Simulation summary

With r2SCAN, we obtain for Ge_{i} migration in c-boron arsenide (path: the lowest for long-range travel, charge 0) (remark: it may have changed its form; not checked against measurements) an activation energy for migration in the most favorable orientation, uniaxially stressed along [110] to +1% strain of 2.027 eV. Calculations on an extra Rb atom in porous organosilicate glass (SiCOH) with two methyl groups to three Si (mean over cells' lowest sites) with r2SCAN (remark: not checked against measurements; the glass is a bond-switching model; charge or spin leaves the guest in some cells) yield a (0/1+) level relative to the valence band maximum of 5.35 eV. Calculations on the wet-etch step in which HF in water breaks the Ti-O bond of the TiO2 cluster model Ti(OH)3-OTi(OH)3 (4 additional explicit H₂O, etchant at 1 mol L⁻¹, path starting with binding of the new group at the metal center) with PBE0-D3(BJ)/SMD//B3LYP-D4 (remark: this method missed its lab check; the metal has fewer neighbors than in many solids, so may react far more easily than its film; the metal may hold too few waters; ωB97M-V's barriers on metals are below measured ones; forms with a further bridge, which can be much lower, were left out) yield a largest free energy barrier at 25 °C measured from the reactants or any preceding minimum of 42.3 kJ/mol and a log10 of the Eyring rate constant per bond (s⁻¹) at 25 °C and 1 M etchant of 5.4. With optB88-vdW//rev-vdW-DF2, we obtain for the reaction MoCl4* + H* → MoCl3* + HCl* on Si-terminated tetragonal MoSi2(112) precovered with 7.3 H per nm² (in-plane cell area 1.24 nm²) (remark: the same calculation in rev-vdW-DF2 missed its lab check on clean surfaces' barriers; the barrier may be too high, as the path starts above the reactants' lowest state; the surface itself rearranges; the layer rearranges into a higher form than its reference, and a lower one may exist; the barrier may be too low, as DFT didn't follow the whole path; only an estimate, as no saddle converged) a reaction barrier referenced to the separately adsorbed reactants of 1.50 eV and an ETS(covered) − ETS(clean), both relative to the gas phase of 1.02 eV. With PBEsol + Kubo-Greenwood, we obtain for non-crystalline Co50Mo50 (quenched melt, moments initialised ferromagnetically, frozen lattice, total from two parallel spin currents) (remark: this method missed its lab check on glasses; spin mixing could raise it; a learned potential made the glass) a residual dc resistivity of 108 uOhm cm. With HSE06 on r2SCAN geometries, we obtain for a Ga atom (bonded to 4 O; 3.57 Å from the defect) at an O vacancy holding two H (charge +2; as one H on metal and a hydroxyl; the missing O was bonded to 2 Ga and 1 Zn; nearest metals Ga at 1.8 Å, Ga at 1.9 Å, Zn at 2.6 Å, Ga at 2.9 Å and Ga at 3.7 Å) in amorphous In-Ga-Zn oxide (In:Ga:Zn = 1:4:1) (remark: such values missed their lab check; a learned potential made the glass) a ⁷¹Ga QCC (C_Q) of 19.6 MHz. With rev-vdW-DF2//r2SCAN+rVV10, we obtain for the reaction La* + 3 Cl* + 2 HBr(g) → La vacancy + LaClBr2(g) + 2 HCl(g) at a top La atom (originally bonded to 8 Cl) on (10-10) surface of LaCl3 (surface area of 1.96 nm² per cell) (remark: r2SCAN+rVV10 missed its lab check on which materials etch) an overall reaction energy, normalised to the number of atoms removed of 4.43 eV. Calculations on P42/nmc-phase ZrO2 whose cation sites are 6.25% Al and whose anion sites are 3.12% H (fully relaxed Zr30Al2O62H2 supercell, one special quasi-random structure) with HSE06 on r2SCAN+rVV10 geometries (remark: not checked against measurements) yield a calculated electronic band gap (counting any defect levels) of 5.55 eV. Calculations on the band of the O-H stretch of OH bonded to Ga (2 modes per cell) on GaN(0001) surface with 75% of the surface Ga sites terminated by OH and 25% by H2O (in-plane cell area of 1.0 nm²) with rev-vdW-DF2 (remark: the slab has an unscreened polarization field) yield a bond length averaged over the stretching bonds of 0.976 Å. With r2SCAN on HSE06 geometries, we obtain for the Fe–Si complex (Fe_{Ga}–Si_{Ga}) in β-gallia (charge +1, spin 5/2, on the Ga site with 4 O at a mean 1.84 Å and the Ga site with 6 O at a mean 2.00 Å, about Cs symmetry, nucleus: O with 2 Ga at 1.83 to 1.94 Å and 1 Fe at 1.95 Å, 1.95 Å from the atom with the most spin, mean of 2 alike) a quadrupolar coupling constant χ of oxygen-17 of 4.15 MHz and an atomic spin population (Voronoi partitioning) of 0.159 electrons. With r2SCAN+rVV10, we obtain for Sr-Nb co-doped Pbcn HfO2 (6.25 cat.% Sr, 12.5 cat.% Nb) (fully relaxed Hf26Nb4Sr2O64 supercell, one special quasi-random structure) an effective number of nearest neighbors of O of 2.8 and a mean bond length around O of 2.071 Å. With HSE06 on r2SCAN geometries, we obtain for an O atom (bonded to 3 In at 2.08 to 2.13 Å) in amorphous indium gallium zinc oxide with an atomic ratio of In:Ga:Zn = 4:1:1 (pristine, quenched model 5) (remark: such values missed their lab check; a learned potential made the glass) a C_Q (e²qQ/h) of ¹⁷O of 4.75 MHz. Calculations on a shorted ZrO2-based FeCAP (Pca21 phase, (001) orientation) with WSi2(001) electrodes terminated by silicon (8 cation planes thick, tetragonal WSi2 strained to fit the film, abrupt single-domain model, polarization counted from cubic fluorite, polarized from bottom to top, with one O moved from the film's outermost layer into the electrode at the bottom interface, one per 53 Å², neutral cell, planes counted from the interface that the polarization points away from) with r2SCAN+rVV10 (remark: not checked against measurements) yield a LDOS at EF (cation plane 1) of 0.049 per eV per cation, a LDOS at EF (cation plane 2) of 0.0017 per eV per cation, a LDOS at EF (cation plane 3) of 0.00013 per eV per cation, a LDOS at EF (cation plane 4) of 1.3e-05 per eV per cation, a LDOS at EF (cation plane 5) of 2.3e-05 per eV per cation and a LDOS at EF (cation plane 6) of 0.00032 per eV per cation. With r2SCAN+rVV10, we obtain for the reaction H(surface) + 1/2 Cl2(g) → Cl(surface) + 1/2 H2(g) on 4H-SiC(0001):H (1 ML H on the top Si layer) after substitution of 1.0 H nm⁻² by Cl (surface area of 0.98 nm² per cell) (remark: this method missed its lab check on metals; on the hexagonally stacked one of this polytype's two terraces) a cumulative average reaction energy up to this coverage, starting from zero of -1.95 eV. With r2SCAN+rVV10, we obtain for a single Cr adatom on monolayer WS2 (remark: this method missed its lab check on metal adatoms) an adatom binding energy relative to the free atom (negative = bound) of -1.039 eV. With r2SCAN ΔSCF on r2SCAN+rVV10 geometries, we obtain for a surface Al atom (bonded to 3 N, and to Co of the adsorbate; 0.1 Å above the adsorbate-free surface's top heavy atom) beside reacted dicobalt hexacarbonyl tert-butylacetylene (rearranged) on bare, unpassivated (10-10) AlN (at a coverage of 0.59/nm²) (remark: its lab check passed, but had no case like this; its calibration, in a metal, may not carry over; other products may be lower) a binding energy Eb of the aluminum 2p3/2 level with respect to the vacuum level of the surface without adsorbates (calibrated to one measured line) of 78.54 eV. Calculations on sequential thermal exposure of Co/Si-terminated CoSi(100) to the amidinate Co(iPr-amd)2 and then SiH2Cl2 for CoSi ALD (doses: 10 Pa for 2 s then 100 Pa for 10 s, with 5 s purges, iPr-amd: N,N'-diisopropylacetamidinate) with a mean-field microkinetic model on RPBE//rev-vdW-DF2 (worse than guessing on published processes) (remark: this model missed its lab check; growth from the precursor alone may be false; the precursor already loosens a ligand as it lands; the model has no sink for the precursor's carbon, so any that stays limits growth; some by-products' volatility is assumed; the precursor may be bound too weakly, as this method favours another spin; no growth of CoSi; that may be false, as this functional puts deposition too far uphill) yield a net number of Co atoms deposited per unit area per cycle at 100 °C of 0.00 atoms/nm², a net number of Si atoms deposited per unit area per cycle at 100 °C of 0.00 atoms/nm², a net number of Co atoms deposited per unit area per cycle at 200 °C of 0.00 atoms/nm², a net number of Si atoms deposited per unit area per cycle at 200 °C of 0.00 atoms/nm², a net number of Co atoms deposited per unit area per cycle at 300 °C of 0.00 atoms/nm² and a net number of Si atoms deposited per unit area per cycle at 300 °C of 0.00 atoms/nm². Calculations on Ru on the N site (Ru_{N}) in N3Ta4 (I4/mmm) (B1-derived structure with ordered vacancies, energetically preferred inequivalent site) with optB86b-vdW on r2SCAN geometries (remark: not checked against measurements) yield a Ru impurity formation energy, referenced to bulk Ru and N2 of 7.80 eV. Calculations on the reaction Ti(N(CH3)2)3Cp(g) + 2 SiHCl3(g) + 8 H2(g) → TiSi2(s) + 3 HCN(g) + 8 CH4(g) + 6 HCl(g) with ωB97M-V with measured sublimation enthalpies and rev-vdW-DF2's formation energy of the solid (remark: this method missed its lab check) yield a ΔH(298 K) of reaction of 1.74 eV. Calculations on a Zn atom (bonded to 4 O; 2.58 Å from the defect) at interstitial H (charge -1; as a hydroxyl; nearest metals Ga at 2.3 Å, Zn at 2.4 Å, Zn at 2.6 Å, Zn at 2.7 Å and Zn at 2.9 Å) in amorphous GaZnO_x (Ga/Zn = 1/1) with r2SCAN (remark: not checked against measurements; a learned potential made the glass; metals trap two of the electrons; without the cell's charged background, about 0.2 eV higher per unit of positive charge; with the core hole its sign may differ) yield a Zn 1s binding energy shift in the initial-state approximation, relative to the Zn mean in the pristine film of -0.15 eV and a Zn 1s binding energy shift without final-state effects, relative to the same atom in the absence of the defect of -0.07 eV. With B3LYP-D4/C-PCM, we obtain for the second transition state in the aqueous cleavage of the Si-O bond of SiF3-OPO(OH)2 (a cluster model of phosphosilicate glass) by H3PO4 (3 further explicit waters, etchant at 1 mol/L, associative path; at this point: Si-O breaks and 2 H transfers) a Si-O bond distance (bond to the leaving group) of 2.287 Å and an imaginary frequency magnitude of 176 cm^-1. Calculations on the Ba–Li complex (Ba_{Hf}–Li_{i}) in monoclinic hafnium dioxide (P2_1/c) (defect charge 0, electron spin 1/2, point symmetry ~C1) with HSE06 (remark: this charge is never the stable one) yield a N↑ − N↓ summed over all Ba atoms of 0.01 electrons, a N↑ − N↓ summed over all Hf atoms of -0.03 electrons, a N↑ − N↓ summed over all Li atoms of 0.00 electrons and a N↑ − N↓ summed over all O atoms of 1.02 electrons. With RPBE on r2SCAN geometries, we obtain for Fe_{i} migration in zirconium (P6_3/mmc) (remark: not checked against measurements; activation energies built on it missed their lab check) a migration barrier Em (∥ [001]) of 0.34 eV and a barrier to long-range 3D migration of 0.36 eV. Calculations on N2H4* → 2 NH2* on N(CH3)2-precovered Mo(321) (3.6 N(CH3)2/nm²) (in-plane cell area 1.11 nm²) with RPBE//rev-vdW-DF2 (remark: not checked against measurements) yield a reaction energy E_rxn, non-interacting separate adsorbates of -2.96 eV.